crystal & symmetry & case & method & remark & result \\
\hline
strontium copper manganese telluride (SrCuMnTe$_3$) & P2$_1$/m & (010) facet, slab thickness = 4.1 Å & HSE06 & - & calculated band gap 0.50 eV \\
ZrTi2Ni9 & R-3m & - & HLE17 & - & density of states within about 0.4 eV of the Fermi level 0.419 states/eV per atom \\
Hf$_3$S$_4$Se$_2$ & P31m & - & HSEsol & - & calculated smallest direct gap 2.329 eV \\
titanium tantalum aluminum carbide (Ti$_3$Ta$_2$Al$_2$C$_3$) & R3m & $\mathrm{V_{Ti}}^{×}$ center (site 2 of 3), 40-atom host supercell, chemical potentials taken from the elemental phases & PET-MAD-S 1.6 (machine-learned potential) & - & formation energy 4.68 eV \\
6R-TaS$_2$ & - & $\mathrm{Cd_{Ta}}$ center (site 2 of 2), 1-in-8 replacement & optB86b-vdW & - & density of states within about 0.4 eV of the Fermi level 0.455 states/eV per atom \\
sodium iron phosphide (NaFeP) & P4/nmm & (101) facet, slab thickness = 6.5 Å & PBEsol & - & mean distance to the nearest neighbour 2.379 Å; distance between the film's outermost nuclei 5.721 Å; shortest distance between two atoms 2.138 Å \\
SnSi4C3Ge2 & P3m1 & neutral Si-on-Ge antisite (site 2 of 2), 30-atom cell & r2SCAN & - & density of states within about 0.4 eV of the Fermi level 0.132 states/eV per atom \\
WSSe & - & sheet & vdW-DF-cx & - & electron affinity 4.03 eV \\
vanadium selenide (V$_3$Se$_4$) & C2/m & (110) facet, slab thickness = 9.6 Å & PBEsol & not the ground state & net magnetic moment 0.32 μB per atom \\
intermetallic ScAu$_4$Zn$_3$ & P4/mmm & - & WC & - & density of states within about 0.4 eV of the Fermi level 0.360 states/eV per atom \\
Be$_4$SbAsN$_6$ & Cm & - & PBEsol+D3(BJ) & - & formation energy -0.60 eV per atom \\
rutile SnO2 & P42/mnm & (101) surface, 8.0 Å film & r²SCAN+SOC & doubtful: it includes the strain energy of another functional's geometry & surface energy 1.75 J/m² \\
titanium aluminum carbide (Ti$_3$AlC) & R$\bar{3}$m & $\mathrm{Cd_{Al}}$ center, 1-in-7 replacement & r²SCAN+SOC & - & density of states within about 0.4 eV of the Fermi level 0.623 states/eV per atom \\
Rb2MnI6 & Fm-3m & (111) surface, 6.4 Å film & PBEsol & - & largest spin moment on one atom 3.189 μB \\
hafnium molybdenum germanide (HfMoGe) & Pnma & - & BEEF-vdW & - & volume 17.3 Å³ per atom \\
hafnium zirconium titanium germanide (Hf$_3$Zr$_2$TiGe$_3$) & Amm2 & - & r2SCAN & - & density 9.491 g/cm³; mean distance to the nearest neighbour 2.722 Å; lattice constant a 3.734 Å; lattice constant b 12.68 Å; lattice constant c 7.272 Å; mean distance from Ti to its 4 nearest neighbours 2.630 Å \\
intermetallic Pd$_5$Ni$_2$ & I4/mmm & (100) facet, slab thickness = 4.0 Å & r²SCAN+SOC & doubtful: it includes the strain energy of another functional's geometry & surface energy 1.86 J/m² \\
intermetallic Fe$_2$RhAu & I4/mmm & (100) facet, slab thickness = 7.6 Å & MS-B86bl & doubtful: it includes the strain energy of another functional's geometry & surface energy 2.05 J/m² \\
Sr3Sc4O9 & R3 & Pb substituting for Sc (site 2 of 4), 1 in 8 & r2SCAN & - & net spin moment of the cell 1 μB; largest spin moment on one atom 0.169 μB \\
magnesium chromium telluride (MgCr$_2$Te$_4$) & Fd$\bar{3}$m & - & HSE06 & - & calculated widest gap near the Fermi level 0.611 eV; calculated gap between filled and empty levels 0.611 eV; largest spin moment on one atom 3.338 μB \\
intermetallic Ta$_4$In & C2/m & - & HSE06 & - & calculated band gap 0.00 eV \\
intermetallic Mg$_2$Ga & P$\bar{6}$2m & (10$\bar{1}$0) facet, slab thickness = 9.4 Å & vdW-DF2 & doubtful: it includes the strain energy of another functional's geometry & surface energy 0.47 J/m² \\
MnNiS4 & Imma & N substituting for S (next to 2 Mn and 1 Ni), 12.5% N & PBEsol & not the ground state & density of states within about 0.4 eV of the Fermi level 0.447 states/eV per atom; spin polarisation near the Fermi level -8.12 %; net spin moment of the cell 3.83 μB \\
MnTeMoO$_6$ & P2$_1$2$_1$2 & two-dimensional (2D) nanosheet, 1L & rVV10 & not the ground state & cleavage energy 0.57 J/m² \\